Calculated properties

Within r²SCAN+rVV10, a Si atom (bonded to N and 3 C) of intact adsorbed SiMe3(NMe2) on pristine ruthenium (0001) substrate (coverage 0.99 per nm²) is found to have a bond length d(Si-N) of 1.82 Å, a smallest bond length d(Si–C) of 1.86 Å, a length of the longest silicon–carbon bond of 1.88 Å and a height relative to the topmost heavy atom of the surface before adsorption of 3.4 Å. An O atom (bonded to 1 In, 1 Ga and 1 Zn; 3.18 Å from the defect) at interstitial H (charge -1; as H on metal; nearest metals In at 1.7 Å, Zn at 2.8 Å, Ga at 3.6 Å and Ga at 3.8 Å) in low-density amorphous structure of InGaZnO4 at 4.75 grams per cubic centimetre was studied in r²SCAN (remark: such values missed their lab check; a learned potential made the glass; usually not the lowest form at this charge), where its nuclear quadrupole coupling constant C_Q of ¹⁷O equals 5.31 MHz and its quadrupolar asymmetry parameter η_Q equals 0.34. Within r²SCAN+rVV10, an isolated MgO(100) slab of 8 cation planes built from the B1 (Fm-3m) phase (2×2 cell, with 1 × (O added as a peroxide) on each face per 35 Å² cell) (remark: not checked against measurements; the k-mesh can miss a band edge) is found to have a χ (bulk CBM, two-surface average) of 0.72 eV. Ir(CH2CHCH2)2* → Ir(CH2CHCH2)* + CH2CHCH2* on Ir(111) was studied in optB88-vdW//rev-vdW-DF2 (remark: the same calculation in rev-vdW-DF2 missed its lab check; the saddle is mainly another motion than the bond's breaking), where its barrier height from the adsorbed reactant to the transition state equals 0.60 eV. a freestanding (011)-oriented monoclinic HfO2 (P21/c) thin film with a thickness of 8 cation layers (with 1 NH3 taken up on each face per 37 Å² cell) was studied in LDA on r²SCAN+rVV10 geometries (remark: not checked against measurements), where its surface energy σ (mean of both faces, relative to the crystal and free NH3 at 0 K) equals 0.96 J/m^2, its excess energy over the bulk monoclinic (P21/c) polymorph and free NH3 molecules at 0 K equals 280.3 meV per cation and its integral adsorption energy per NH3, starting from the uncovered film (negative for exothermic uptake) equals -2.021 eV. Within ωB97X-D3(BJ), gaseous Ta(NEt2)3⁻ (doublet, anion of: tris(diethylamido)tantalum) (remark: more diffuse functions might bind the anion more; the ion is at best metastable) is found to have a q_Hirshfeld(Ta) of 0.19 e, a least positive Hirshfeld charge on one diethylamido ligand of -0.42 e, a most positive Hirshfeld charge on one diethylamido ligand of -0.35 e, a Ta Hirshfeld spin population of 0.87, a lowest Hirshfeld spin population on one diethylamido ligand of 0.02 and a highest Hirshfeld spin population on one diethylamido ligand of 0.05. P_N in β-silicon nitride in P6_3/m (on the N site with 3 Si neighbours at a mean 1.74 Å, net spin 1 μB at charge -1 and 0 μB at charge -2, in a metastable form at charge -1) was studied in HISS (remark: one charge is never the lowest (negative U); this method missed its lab check), where its (−/2−) CTL above the VBM equals 4.35 eV and its (−/2−) CTL below the CBM equals 2.27 eV. One CH4 molecule in hydrogenated amorphous carbon with 36 atomic percent hydrogen (simulated as C96H54) was studied in transition-state theory on PBE0-D3(BJ) on r²SCAN+rVV10 geometries (remark: not checked against measurements; the glass is a bond-switching model; uncertain by an order of magnitude or more; a real film may be far more permeable; in some cells a lower path may be missing), where its log₁₀[P/(mol m⁻¹ s⁻¹ Pa⁻¹)] for the dilute gas at 25 °C, 5-cell median equals -56.8, its log₁₀[P/(mol m⁻¹ s⁻¹ Pa⁻¹)] for the dilute gas at 200 °C, 5-cell median equals -41.5 and its log₁₀[P/(mol m⁻¹ s⁻¹ Pa⁻¹)] for the dilute gas at 400 °C, 5-cell median equals -33.6. The (201) surface of IrSi in Pnma (outer planes as cut: Ir/Si/Si/Ir at depths of 0.0/0.4/0.7/1.1 Å, axes: 5.6 × 3.3 × 6.3 Å) was studied in rev-vdW-DF2 (remark: not checked against measurements), where its surface energy σ equals 2.54 J/m^2. BH2I* dissociation to BHI* + H* at the (321) surface of molybdenum was studied in harmonic transition-state theory on optB88-vdW//rev-vdW-DF2 (remark: the same calculation in rev-vdW-DF2 missed its lab check on barriers), where its log10 k_fwd (s⁻¹) at 200 °C equals 6.8, its log10 k_fwd (s⁻¹) at 300 °C equals 7.9, its log10 k_fwd (s⁻¹) at 400 °C equals 8.7, its log10 of the reverse rate constant in s⁻¹ at 300 °C, per site at unit coverages equals 8.3 and its log10 of the reactive sticking coefficient at 300 °C equals 0.0. Within r²SCAN on r²SCAN+rVV10 geometries, a C atom (bonded to 3 H and C; one of 6 alike) of intact adsorbed Al(iBu)3 on (101) face of alpha-cristobalite SiO2 carrying 4.9 hydroxyls per square nanometre as single silanols (coverage 0.61 per nm²) is found to have a Bader atomic charge q(C) in the electronic ground state of 0.02 e, a Bader charge of C with the core hole (hole charge included) of -1.11 e, a Bader electrons gained by the adsorbate upon core-hole creation (overestimates the charge transfer) of 0.04 and an initial-state C 1s CLS range over like atoms (max − min) of 0.71 eV. a near-interface Si vacancy in SiO2/Si(110) (6.7 Å into the Si from interface 1, at a site bonded to 4 Si) was studied in HISS (remark: one site in one model; the same calculation in HSE06 missed its lab check), where its disproportionation energy U_eff for 2 D^q → D^(q+1) + D^(q−1), q = 0 equals 0.28 eV. Within r²SCAN+rVV10, the band of the symmetric Al-C stretch of CH3 bonded to Al (mixed with the rock of CH3 bonded to Al; one mode per cell) at the reacting site after the step Si-H* + AlMe3 → Si-AlMe2* + CH4 on H-saturated Si(100)-2×1 (two H per dimer, one on each Si) (1.2 nm² cell) (remark: not checked against measurements; this method's intensities are noisy on Si and Ge, and weak ones by twofold or more; the product may have lower forms) is found to have an IR intensity per cell with the field normal to the surface of 13 km/mol. An In atom (bonded to 5 O; 2.09 Å from the defect) at an O vacancy (charge +2; the missing O was bonded to 4 In; nearest metals In at 2.1 Å, In at 2.3 Å, In at 2.7 Å, In at 2.9 Å and In at 3.2 Å) in amorphous In-Ga-Zn oxide (In:Ga:Zn = 10:1:1) was studied in LAK on r²SCAN geometries (remark: such values missed their lab check, which had only other elements; a learned potential made the glass), where its nuclear quadrupole interaction constant C_Q(¹¹⁵In) equals 292 MHz. electron attachment to an isolated Sb(SH)2 molecule with dissociation into neutral Sb(SH) and the SH⁻ anion was studied in B2GP-PLYP-D3(BJ)//ωB97X-D3(BJ) (remark: not checked against measurements), where its thermodynamic threshold (T = 0 K) equals 0.25 eV. Within r²SCAN+rVV10, the reaction MoCl4* + H2 → MoHCl3* + HCl on wurtzite CoO(0001) with 5.7 bridging OH per nm² (a model of cobalt's native oxide), carrying the product of MoCl5 → MoCl4* + Cl* (1.40 nm² cell) (remark: not checked against measurements; a lower path may exist; a spin crossing wasn't calculated; the precursor's own reaction is doubtful) is found to have a barrier height measured from the adsorbed state of 1.08 eV and a transition-state energy relative to the separated reactants of 0.92 eV. Within HISS, a Si dangling bond (backed by two Si and one O) with P in place of the Si near the interface of Al2O3 on Si(001) (0.6 Å into the Si from interface 2, the lower (001) face of Si against Al2O3) (remark: one site in one model; the same calculation in HSE06 missed its lab check) is found to have an energy of the 0/-1 charge transition level above the valence-band maximum of silicon of 0.22 eV and an energy of the -1/-2 charge transition level above the valence-band maximum of silicon of 1.22 eV. The reaction OH* + AcOH → OAc* + H2O (AcOH = acetic acid) on amorphous Al2O3 with 7.2 OH per nm² (1.11 nm² cell, gas at 10 Pa) was studied in transition-state theory on r²SCAN+rVV10 (remark: this method missed its lab check on sticking probabilities; one patch of a glass that a learned potential made; the slab has a lower form; with estimated vibrations), where its log k_b (base 10, backward reaction, s⁻¹) at 250 °C equals 11.6 and its log10 of the reaction probability per impingement at T = 250 °C equals 0.0. the cleavage of the Si–N bond of the silicon nitride cluster model Si(NH2)2F-NH2 by HF in aqueous solution (3 further explicit waters, etchant at 1 mol/L, an alternative to the lowest path found, associative path) was studied in DLPNO-CCSD(T)/CBS//B3LYP-D4 plus ωB97M-V/SMD solvation (remark: this method missed its lab check; ωB97M-V's Si-N barriers are far below those from measured etch rates), where its maximum Gibbs energy rise from the reactants or any minimum to a later transition state at 25 °C equals 45.7 kJ/mol. Within RPBE//r²SCAN+rVV10, the reaction In(NMe2)* + 2 F* → In vacancy + InF2(NMe2)(g) at a top In atom (originally bonded to 6 F) on InF3(01-12) (1.17 nm² cell) (remark: not checked against measurements) is found to have an E_des(etch product) of 2.97 eV. polar orthorhombic Pca2₁ HfO2 with Y on an Hf site paired with a vacant O site at the 180° domain wall on (100) (with the tetragonal pattern kept and the polar layers in register, charge +1, defect at (0, 0, 0) and (0.25, -0.25, -0.25) of the non-polar parent's cell, 3-fold O site, one defect per 51 Å² of wall, wall moving with oxygen staying in its cation tetrahedron) was studied in LDA on r²SCAN+rVV10 geometries (remark: not checked against measurements; depends on the cell's width), where its ΔE‡ for motion of the undefected domain wall, same area of wall equals 0.316 eV. the surface step SiO(ads) → O(ads) + Si(ads) on NiSi2(111) with Si termination was studied in harmonic transition-state theory on r²SCAN+rVV10//rev-vdW-DF2 (remark: the same calculation in rev-vdW-DF2 missed its lab check on barriers), where its log10 k_fwd (s⁻¹) at 200 °C equals -6.7, its log10 k_fwd (s⁻¹) at 300 °C equals -3.2, its log10 k_fwd (s⁻¹) at 400 °C equals -0.7, its log10 of the reverse rate constant in s⁻¹ at 300 °C, per site at unit coverages equals 6.9 and its log10 of the reactive sticking coefficient at 300 °C equals 0.0. Within LAK + Landauer transport, Ag at the symmetric Σ11 (332)[1-10] tilt GB in face-centered cubic Cu (substituting for Cu, 3.34 solute atoms per nm²) (remark: the same calculation in r2SCAN missed its lab check on pure metals' clean boundaries; may not be converged) is found to have an additional specific resistance due to the solute of 0.015 fΩ m², a RA of 0.202 fΩ m², an average reflection probability R of 18.4 % and a Landauer G/A of 0.9142 ×10¹⁵ S/m². the gas-phase reaction Pt(iPr-amd)2 + H2O → Pt(OH)(iPr-amd) + HiPr-amd (iPr-amd: N,N'-diisopropylacetamidinato) was studied in ωB97M-V//PBE0-D3(BJ) (remark: not checked against measurements; the saddle lies below the separated products; the barrier from the reactants' complex may be much higher), where its enthalpy of activation, ΔH‡, at T = 298 K for a single step, with separated reactants as the zero of enthalpy equals 64.8 kJ/mol, its one-step Gibbs activation energy at 298 K and 1 bar with respect to the free reactants equals 112 kJ/mol, its one-step Gibbs activation energy at 500 K and 1 bar with respect to the free reactants equals 145 kJ/mol and its one-step Gibbs activation energy at 700 K and 1 bar with respect to the free reactants equals 179 kJ/mol.